We ran r2SCAN+D3 on ZrSiS [P4/nmm] (remark: the same as without the splitting, since it is a metal in r²SCAN+D3) and found that its NAC-corrected ω_max at Γ is 353 cm^-1.
When brucite (Mg(OH)2) is calculated with r2SCAN+D4, the NAC-corrected ω_max at Γ is 3857 cm^-1.
We ran vdW-DF-cx on rocksalt TiN (remark: the same as without the splitting, since it is a metal in vdW-DF-cx) and found that its NAC-corrected ω_max at Γ is 537 cm^-1.
When RbClO3 [R3m] is calculated with r2SCAN, harmonic, the NAC-corrected ω_max at Γ is 1021 cm^-1.
When 2H-SnS2 is calculated with PBE+D3, the NAC-corrected ω_max at Γ is 348 cm^-1.
When α-Na3SbS4 is calculated with HSEsol, the NAC-corrected ω_max at Γ is 415 cm^-1.
When cubic diamond (C) is calculated with B3LYP, the NAC-corrected ω_max at Γ is 1339 cm^-1. Measurements on C (Fd-3m) find a zone-centre LO phonon of 1332 cm⁻¹ (diamond).
When portlandite (Ca(OH)2) is calculated with HSE06, the NAC-corrected ω_max at Γ is 3884 cm^-1.
When hexagonal AlTi4N3 [P63/mmc] is calculated with vdW-DF2 (remark: the same as without the splitting, since it is a metal in vdW-DF2), the NAC-corrected ω_max at Γ is 557 cm^-1.
We ran PBE+D3 on Ge-I (remark: the same as without the splitting, since it has no polar mode) and found that its NAC-corrected ω_max at Γ is 285 cm^-1. Measurements on it find a zone-centre LO phonon of 298 cm⁻¹ (diamond, 290 K).
We ran B3LYP on perovskite TbMnO3 and found that its NAC-corrected ω_max at Γ is 704 cm^-1.
When cubic InTe [Fm-3m] is calculated with r2SCANh (remark: the same as without the splitting, since it is a metal in r²SCANh), the NAC-corrected ω_max at Γ is 80.9 cm^-1.
We ran revPBE+D3 on monoclinic LiV3O8 [P21/m] and found that its NAC-corrected ω_max at Γ is 1038 cm^-1.
We ran RPBE on rocksalt RbBr [Fm-3m] and found that its NAC-corrected ω_max at Γ is 107 cm^-1 and its Γ-point LO phonon wavenumber is 107 cm^-1. In experiments on RbBr (Fm-3m), the zone-centre LO phonon is 127 cm⁻¹ (infrared reflectivity oscillator fit).
We ran B3LYP on zincblende ZnSe [F-43m] and found that its NAC-corrected ω_max at Γ is 240 cm^-1 and its Γ-point LO phonon wavenumber is 240 cm^-1. When it is measured, the zone-centre LO phonon is 250 cm⁻¹ (300 K, Raman).
We ran BLYP on 1T-TiSe2 [P-3m1] (remark: it relaxed far from the starting structure; the same as without the splitting, since it is a metal in BLYP) and found that its NAC-corrected ω_max at Γ is 267 cm^-1.
When wolframite-type ZnWO4 is calculated with HSE06, the NAC-corrected ω_max at Γ is 927 cm^-1.
We ran r2SCAN+D4 on fluorite CdF2 and found that its NAC-corrected ω_max at Γ is 391 cm^-1 and its Γ-point LO phonon wavenumber is 391 cm^-1. As measured, it has a zone-centre LO phonon of 381 cm⁻¹ (fluorite, far-IR reflectance).
When tetragonal BiOBr [P4/nmm] is calculated with RPBE (remark: it relaxed far from the starting structure), the NAC-corrected ω_max at Γ is 481 cm^-1.
We ran PBEsol, harmonic, on the crystal relaxed again in that on chalcopyrite CdSiP2 and found that its NAC-corrected ω_max at Γ is 496 cm^-1.
When spinel ZnFe2O4 [Fd-3m] is calculated with PBE, the NAC-corrected ω_max at Γ is 590 cm^-1.
When tetragonal Ca12Al14O33 [I-4] is calculated with r2SCAN+rVV10, the NAC-corrected ω_max at Γ is 940 cm^-1.
We ran RPBE on rocksalt NbC [Fm-3m] (remark: the same as without the splitting, since it is a metal in RPBE) and found that its NAC-corrected ω_max at Γ is 505 cm^-1.
When wulfenite (PbMoO4) [I41/a] is calculated with revPBE, the NAC-corrected ω_max at Γ is 855 cm^-1.
When NaCl-type NaBr is calculated with LDA, the NAC-corrected ω_max at Γ is 215 cm^-1 and the Γ-point LO phonon wavenumber is 215 cm^-1. In experiments on NaBr (Fm-3m), the zone-centre LO phonon is 209 cm⁻¹ (infrared reflectivity oscillator fit).
When B2 CsCl is calculated with HSEsol, the NAC-corrected ω_max at Γ is 159 cm^-1 and the Γ-point LO phonon wavenumber is 159 cm^-1. Experiment gives it a zone-centre LO phonon of 165 cm⁻¹ (CsCl type, infrared reflectivity oscillator fit).
When xenotime TmPO4 is calculated with r2SCAN, the NAC-corrected ω_max at Γ is 1194 cm^-1.
When magnetite (Fe3O4) is calculated with vdW-DF3-opt2 (remark: the same as without the splitting, since it is a metal in vdW-DF3-opt2), the NAC-corrected ω_max at Γ is 616 cm^-1.
When diamond cubic Si is calculated with revTPSS (remark: the same as without the splitting, since it has no polar mode), the NAC-corrected ω_max at Γ is 513 cm^-1. In experiments on it, the zone-centre LO phonon is 15.69 THz (diamond).
We ran r2SCAN+D3 on NaNO2 [Imm2] and found that its NAC-corrected ω_max at Γ is 1389 cm^-1.
We ran revPBE+D3 on orthorhombic WTe2 (remark: the same as without the splitting, since it is a metal in revPBE+D3) and found that its NAC-corrected ω_max at Γ is 238 cm^-1.
When perovskite YTiO3 [Pnma] is calculated with rev-vdW-DF2 (remark: the same as without the splitting, since it is a metal in rev-vdW-DF2), the NAC-corrected ω_max at Γ is 532 cm^-1.